Computed values

Calculations on Cl substituting for Te in La3Te4 (space group I-43d) (1 in 16) with OFR2 yield a density of states within about 0.4 eV of the Fermi energy of 0.778 states/eV per atom.